DFT results

Cs2NaPbF6 in Fm-3m by r²SCAN -> Pb–F nearest-neighbor distance 2.25 Å, Na–F nearest-neighbor distance 2.31 Å, Cs–F nearest-neighbor distance 3.22 Å